Calculations on an In atom (bonded to 5 O; 2.43 Å from the defect) at interstitial H (charge +1; as a hydroxyl; nearest metals In at 2.4 Å, In at 2.5 Å, Ga at 2.6 Å, In at 2.8 Å and In at 3.0 Å) in amorphous mixed oxide of indium, gallium and zinc in the atomic proportions 2:1:1 with r²SCAN (remark: such values missed their lab check, which had only other elements; a learned potential made the glass) yield a ¹¹⁵In quadrupolar coupling constant C_Q of 230 MHz and an electric field gradient asymmetry parameter of 0.50.
Calculations on an In atom (bonded to 5 O; to 6 O without the defect; 2.39 Å from the defect) at an O vacancy (charge +2; the missing O was bonded to 2 In, 1 Ga and 1 Zn; nearest metals Zn at 2.1 Å, In at 2.4 Å, Ga at 2.5 Å, In at 2.7 Å and Zn at 3.3 Å) in amorphous mixed oxide of indium, gallium and zinc in the atomic proportions 3:1:1 with HSE06 on r²SCAN geometries (remark: such values missed their lab check, which had only other elements; a learned potential made the glass; includes a lasting rearrangement of the glass) yield a ¹¹⁵In quadrupolar coupling constant C_Q of -164 MHz.
Calculations on an In atom (bonded to 5 O; 3.26 Å from the defect) at an O vacancy holding two H (charge +2; as one H on metal and a hydroxyl; the missing O was bonded to 4 In; nearest metals In at 2.1 Å, In at 2.3 Å, In at 2.6 Å, In at 2.6 Å and In at 3.3 Å) in amorphous mixed oxide of indium, gallium and zinc in the atomic proportions 4:2:3 with HSE06 on r²SCAN geometries (remark: such values missed their lab check, which had only other elements; a learned potential made the glass) yield a ¹¹⁵In quadrupolar coupling constant C_Q of -131 MHz.
With LAK on r²SCAN geometries, we obtain for an In atom (bonded to 5 O at 2.14 to 2.20 Å) in InGaZnO4 quenched into the amorphous state at 270 K ps⁻¹ (melt-quench model no. 2, without defects) (remark: such values missed their lab check, which had only other elements; a learned potential made the glass) a ¹¹⁵In quadrupolar coupling constant C_Q of 293 MHz.
Calculations on an In atom (neighbours O at 2.08, 2.13, 2.15, 2.18 and 2.21 Å; H at 1.89 Å; nearest metal Zn at 3.13 Å; 1.89 Å from the defect) at an O vacancy holding one H (charge +1; as H on metal; the missing O was bonded to 4 In; nearest metals In at 2.2 Å, In at 2.3 Å, In at 2.5 Å, In at 2.7 Å and Zn at 2.9 Å) in a-InZnO (In:Zn = 5:1) with HSE06 on r²SCAN geometries (remark: such values missed their lab check, which had only other elements; a learned potential made the glass) yield a ¹¹⁵In quadrupolar coupling constant C_Q of 151 MHz and an electric field gradient asymmetry parameter of 0.59.
With r²SCAN, we obtain for an In atom (bonded to 5 O; to 6 O without the defect; 3.66 Å from the defect) at an O vacancy (charge +2; the missing O was bonded to 2 In and 2 Zn; nearest metals Zn at 2.1 Å, In at 2.1 Å, In at 2.5 Å, Zn at 2.7 Å and Zn at 3.3 Å) in amorphous In-Ga-Zn oxide (In:Ga:Zn = 1:1:2) (remark: such values missed their lab check, which had only other elements; a learned potential made the glass) a ¹¹⁵In quadrupolar coupling constant C_Q of -150 MHz and an electric field gradient asymmetry parameter of 0.61.
Calculations on an In atom (bonded to 6 O; 3.79 Å from the defect) at an O vacancy holding one H (charge -1; as H on metal; the missing O was bonded to 3 In; nearest metals In at 2.1 Å, In at 2.2 Å, In at 2.3 Å, In at 2.6 Å and In at 3.6 Å) in amorphous mixed oxide of indium, gallium and zinc in the atomic proportions 10:1:1 with HSE06 on r²SCAN geometries (remark: such values missed their lab check, which had only other elements; a learned potential made the glass; it may ionize in a larger cell; metals trap two of the electrons, and in HSE06 such forms are almost never as stable as charge +1) yield a ¹¹⁵In quadrupolar coupling constant C_Q of -336 MHz.
Calculations on an In atom (bonded to 6 O at 2.08 to 2.37 Å) in amorphous-phase In2O3 (melt-quench model no. 1, without defects) with HSE06 on r²SCAN geometries (remark: such values missed their lab check, which had only other elements; a learned potential made the glass) yield a ¹¹⁵In quadrupolar coupling constant C_Q of -203 MHz.